Simulation summary

α-Na2UO4; DFT-HSE06; calculated bandgap energy 3.89 eV
Hf2CoN2 in I4/mmm, (001) surface, 17.4 Å film; DFT-r2SCAN; calculated bandgap energy 0.00 eV
CaAlSi in I4_1md, #109, (110)-oriented surface, film 13.4 angstroms in thickness; rVV10; calculated bandgap energy 0.00 eV [observed: bulk CaAlSi (phase not stated): band gap = 0 eV (a metal, no gap)]
BaNi2Ga2 in I4/mmm, #139, (100)-oriented surface, film 10.4 angstroms in thickness; DFT-HSE06; calculated bandgap energy 0.00 eV
YSc4 in I4/m, #87, (110)-oriented surface, film 15.5 angstroms in thickness; DFT-HSE06; calculated bandgap energy 0.00 eV
TiCoNiGa in F-43m, #216; DFT-PBEsol; calculated bandgap energy 0.00 eV
In3GaAl2As2P4 in Cm, #8; SCAN+rVV10; calculated bandgap energy 1.41 eV
Ta2Sn in I4/mmm, #139; DFT-r2SCAN; calculated bandgap energy 0.00 eV
PbSnTe2 in P4/mmm, #123; HSE12s; calculated bandgap energy 0.33 eV
BaSrCu2Si2, (11-20)-oriented film, around 8 angstroms thick, outermost barium swapped out for lanthanum; HSEsol+SOC; calculated bandgap energy 0.00 eV
TiPt8 in I4/mmm, #139, (100)-oriented surface, film 16.6 angstroms in thickness; v2-sregTM; calculated bandgap energy 0.00 eV
HgS in P4_2/mnm, #136, (110)-oriented surface, film 12.7 angstroms in thickness; HSEsol+SOC; calculated bandgap energy 1.22 eV [observed: bulk HgS (α, P3121): band gap = 2.03 eV (direct)]